First-principles data

## first transition state in the aqueous cleavage of the Si-N bond of SiF2-NH in the ring SiF2NH(SiH2NH)2 (a cluster model of silicon nitride) by HF, 3 further explicit waters, etchant at 1 mol/L, associative path; at this point: Si-F forms and H transfer
ωB97M-V/SMD//B3LYP-D4 results
Si-N Wiberg bond order (bond to the leaving group): 0.77
IAO atomic charge at the Si centre: 1.94 e
partial charge on the leaving nitrogen from intrinsic atomic orbital analysis: -1.19 e
Wiberg index of the developing Si···F bond: 0.09

## H2O adsorbed on β-Si3N4(0001) with 6.0 OH and 6.0 NH per nm², coverage 0.67 per nm², intact
RPA@PBEsol//r2SCAN+rVV10 results
remark: not checked against measurements; the surface is metastable, as it has a lower form
E_ad (negative values indicate attraction to the surface): -0.48 eV

## Ta(110) with 3.3×10¹⁴ cm⁻² Br adsorbed on the terrace, etch step *TaBr3 + *Br → TaBr4(g) (the Ta is an adatom, and takes Br from the terrace), surface unit cell of 1.23 nm²
rev-vdW-DF2//r2SCAN+rVV10 results
remark: not checked against measurements; the open-shell product is less sure
ΔE_r for forming the separated products: 5.21 eV
desorption energy of the gas-phase product from its most stable adsorbed configuration found: 4.97 eV

## Gd dopant on the Ga sublattice at the (101̄0)-plane 180° domain wall in wurtzite GaN, inversion domain boundary of zigzag IDB* type, charge state 0, wall area per defect 99 Å², wall advancing as a flat plane
HSE06 on r2SCAN+rVV10 geometries results
remark: not checked against measurements
domain-wall step barrier through the defect, easier direction: 3.407 eV
activation energy of the single wall step that crosses the defect, taken in the harder direction: 3.619 eV
largest overall uphill energy for the domain wall to get past the defect, easier of the two directions: 3.541 eV
E_a for domain-wall motion past the defect (overall, hard direction): 3.619 eV
clean-wall barrier for an equal wall area: 3.425 eV

## Si(111):H (1 H per top Si) after H → Cl exchange at 2.6 sites/nm², recoil ejection of SiCl from the surface, single trajectory, recoil energy 9.603 eV, whole SiCl group kicked along the outward surface normal, 3 Si–Si bonds to the surface, group's Si atom 2.08 Å below the topmost atom, 1.15 nm² cell, 0 K
r2SCAN molecular dynamics results
force pulling the SiCl fragment back toward the surface at 9.69 fs: 3.41 eV/Å
force pulling the SiCl fragment back toward the surface at 20.19 fs: 4.85 eV/Å
force pulling the SiCl fragment back toward the surface at 33.98 fs: 3.90 eV/Å
force pulling the SiCl fragment back toward the surface at 49.37 fs: 2.17 eV/Å
force pulling the SiCl fragment back toward the surface at 69.17 fs: 1.82 eV/Å
force pulling the SiCl fragment back toward the surface at 93.37 fs: 0.69 eV/Å

## single N-for-O substitution in an amorphous oxide with cation composition In:Ga:Zn = 3:2:1, charge -1, as a nitride ion, with N bonded to Ga at 1.85 Å, In at 2.05 Å, In at 2.08 Å
DFT-r2SCAN results
remark: a learned potential made the glass
highest harmonic vibrational frequency of the defect atoms (host fixed): 762 cm-1
atoms-in-molecules (AIM) charge on that nitrogen atom: -1.59 e

## gas-phase dissociative electron attachment e⁻ + NiF(dmap) → NiF⁻ + dmap, dmap: 1-dimethylamino-2-propoxo
PBE0-D3(BJ)//ωB97X-D3(BJ) results
remark: not checked against measurements; a ground state's spin is unsure
thermodynamic threshold (T = 0 K): 3.02 eV

## CO adsorbed on the Si-terminated C54-TiSi₂(111) surface precovered with 13.2 Si atoms/nm², 1.36 nm² surface supercell
RPBE//rev-vdW-DF2 results
remark: the same calculation in rev-vdW-DF2 missed its lab check on clean surfaces; the surface itself rearranges; the search may have missed a lower arrangement of the layer
adsorption energy, with more negative values meaning stronger binding: -0.04 eV
adsorption energy penalty vs. the clean surface (positive = weaker binding): 0.86 eV

## α-quartz SiO2(0001) with 9.7 geminal silanols per nm², etch step (*O)2SiF2 + CF4(g) → (*O)SiF3 + *OCF3 (CF4 breaking the Si-O back bond), 1.44 nm² cell
transition-state theory on rev-vdW-DF2//r2SCAN+rVV10 results
remark: r2SCAN+rVV10 missed its lab check on barriers; a lower path may exist
log₁₀[r(1 Torr, 25 °C)/s⁻¹] for reaction from the gas phase (r per free site): -68.2
log₁₀[r(1 Torr, 250 °C)/s⁻¹] for reaction from the gas phase (r per free site): -38.5
log₁₀[r(1 Torr, 600 °C)/s⁻¹] for reaction from the gas phase (r per free site): -22.5
log₁₀[k(25 °C)/s⁻¹] for reaction from the adsorbed complex: -59.9

## the gas-phase dissociative electron attachment e⁻ + SiH3(NC4H8) → SiH2(NC4H8)⁻ + H, ligand: pyrrolidino
CCSD(T)//ωB97X-D3(BJ) results
remark: not checked against measurements
thermodynamic threshold (T = 0 K): 2.62 eV

## free-standing (110) film of 14 cation layers cut from zinc blende (F-43m) ZnO, Miller indices referred to a 4.5 × 4.5 × 4.5 Å cell, clean surface
r2SCAN+rVV10 results
remark: not checked against measurements
CN_eff (cation layer 1 from the surface, two-face average): 2.9
CN_eff (cation layer 2 from the surface, two-face average): 4.0
CN_eff (cation layer 3 from the surface, two-face average): 4.0
CN_eff (cation layer 4 from the surface, two-face average): 4.0
CN_eff (cation layer 5 from the surface, two-face average): 4.0
CN_eff (cation layer 6 from the surface, two-face average): 4.0

## aqueous oxidation of the Si-H bond of Si(OSiH3)(SiH3)(OH)-H (a cluster model of silicon with oxygen) by peracetic acid, microsolvated by 3 additional H2O, c(etchant) = 1 mol/L, oxidation in multiple steps
ωB97M-V/C-PCM//B3LYP-D4 results
remark: this method missed its lab check; the change with temperature is unreliable
per-bond log10 TST rate (rate in s⁻¹) for 1 M etchant at T = 80 °C: -3.8